Calculated properties

Sr2AlSbO5 in P212121 by DFT (r2SCAN) → density 5.05 g/cm³, energy above competing phases 131 meV/atom, cohesive energy 5.31 eV/atom
HgNbSe3 in P21 by r2SCAN+rVV10 → density 6.99 g/cm³, energy above competing phases 33 meV/atom, cohesive energy 3.80 eV/atom, states at Fermi level 0.19 per eV per atom
orthorhombic Cu1 Mo1 O4 in Cmcm by r2SCAN+U → density 4.84 g/cm³, energy above competing phases 49 meV/atom
Cu2(OH)3Cl in P21/m by r2SCAN+rVV10 → density 3.69 g/cm³, energy above competing phases 6 meV/atom, cohesive energy 3.74 eV/atom [experimental value: density 3.598 g/cm³ (botallackite, from X-ray cell)]
trigonal Dy1 N2 Zr3 in P-3m1 by DFT (r2SCAN) → density 7.59 g/cm³, energy above competing phases 75 meV/atom, states at Fermi level 0.64 per eV per atom
monoclinic I6 Sr2 Zn1 in Pc by DFT (r2SCAN) → density 4.03 g/cm³, energy above competing phases 23 meV/atom, cohesive energy 2.92 eV/atom
monoclinic Al1 La1 Sr1 in P21/m by DFT (r2SCAN) → density 3.86 g/cm³, energy above competing phases 22 meV/atom, cohesive energy 3.39 eV/atom, states at Fermi level 0.58 per eV per atom
tetragonal Os1 Te4 Tm5 in I4/m by r2SCAN+rVV10 → density 9.24 g/cm³, energy above competing phases 31 meV/atom, states at Fermi level 0.48 per eV per atom
rhombohedral Hg6 S6 Ti1 V2 in R-3 by DFT (r2SCAN) → density 7.55 g/cm³, cohesive energy 3.00 eV/atom, states at Fermi level 0.398 per eV per atom
monoclinic Ni3 O5 Sn1 in Pc by r2SCAN+U+rVV10 → density 6.76 g/cm³
SrSiB2O6 in P1 by DFT (r2SCAN) → density 3.74 g/cm³, energy above competing phases 65 meV/atom, cohesive energy 6.50 eV/atom
rhombohedral Ag2 As2 V1 in R-3m by r2SCAN+rVV10 → density 7.75 g/cm³, energy above competing phases 207 meV/atom, cohesive energy 3.55 eV/atom, states at Fermi level 0.18 per eV per atom
rutile-type MnF2 by r2SCAN+U → density 3.89 g/cm³, energy above competing phases -209 meV/atom [experimental value: density 3980 kg/m³ (tetragonal, 298 K)]
triclinic Cl4 Gd1 K1 Y1 in P1 by DFT (r2SCAN) → density 3.80 g/cm³, energy above competing phases 17 meV/atom, cohesive energy 4.21 eV/atom
Sc2AlN3 in Pmn21 by DFT (r2SCAN) → density 3.93 g/cm³, energy above competing phases 79 meV/atom, cohesive energy 6.25 eV/atom
CoGaAl2 in Pnma by DFT (r2SCAN) → density 5.38 g/cm³, energy above competing phases 42 meV/atom, cohesive energy 3.97 eV/atom, states at Fermi level 0.25 per eV per atom
Cu3SF in P-1 by r2SCAN+rVV10 → density 5.47 g/cm³, energy above competing phases 126 meV/atom, cohesive energy 3.84 eV/atom
rhombohedral Mg1 O6 Sc2 Zr1 in R3 by DFT (r2SCAN) → density 4.31 g/cm³, energy above competing phases 49 meV/atom, cohesive energy 6.85 eV/atom
monoclinic Bi2 Ge1 Se5 in P21/c by DFT (r2SCAN) → density 5.91 g/cm³, energy above competing phases 2 meV/atom, cohesive energy 3.02 eV/atom
hexagonal N1 Sc3 in P6322 by DFT (r2SCAN) → density 3.41 g/cm³, energy above competing phases 114 meV/atom, cohesive energy 5.21 eV/atom, states at Fermi level 0.48 per eV per atom
cubic Fe2 Nb1 Ti1 in Fm-3m by DFT (PBEsol) → density 7.95 g/cm³, energy above competing phases 56 meV/atom, states at Fermi level 0.84 per eV per atom
monoclinic Ni2 O5 Pd1 Sn1 in Cm by r2SCAN+U+rVV10 → density 6.33 g/cm³, energy above competing phases 230 meV/atom
trigonal Al3 Fe1 Ni2 in P-3m1 by DFT (r2SCAN) → density 5.93 g/cm³, energy above competing phases 33 meV/atom, cohesive energy 4.64 eV/atom, states at Fermi level 0.38 per eV per atom
monoclinic Ni2 O5 Zn1 Zr1 in Pc by r2SCAN+U → density 6.18 g/cm³, energy above competing phases 62 meV/atom
tetragonal Ba2 Fe3 Ge4 Pd1 in P42/mcm by DFT (r2SCAN) → density 6.43 g/cm³, energy above competing phases 127 meV/atom, cohesive energy 4.11 eV/atom, states at Fermi level 0.19 per eV per atom
Fe2GaVO6 in P1 by r2SCAN+U → density 4.95 g/cm³, energy above competing phases 32 meV/atom
NiTi2Te5 in P21/m by r2SCAN+rVV10 → density 6.38 g/cm³, energy above competing phases 33 meV/atom, cohesive energy 4.06 eV/atom, states at Fermi level 0.60 per eV per atom
orthorhombic Fe4 Mg1 P2 in Pnnm by DFT (r2SCAN) → density 5.82 g/cm³, energy above competing phases 104 meV/atom, cohesive energy 4.17 eV/atom, states at Fermi level 0.34 per eV per atom
TlNiInI6 in P-1 by r2SCAN+U+rVV10 → density 5.13 g/cm³, energy above competing phases 31 meV/atom
orthorhombic Ba2 Cu1 Te3 in Cmcm by DFT (r2SCAN) → density 5.29 g/cm³, energy above competing phases 23 meV/atom, cohesive energy 3.88 eV/atom, states at Fermi level 0.15 per eV per atom
monoclinic Ga1 Hf1 O5 Sc1 in Pm by DFT (r2SCAN) → density 6.08 g/cm³, energy above competing phases 27 meV/atom, cohesive energy 6.69 eV/atom
monoclinic Ga2 Si1 Te5 in Cc by r2SCAN+rVV10 → density 5.29 g/cm³, energy above competing phases 16 meV/atom, cohesive energy 3.18 eV/atom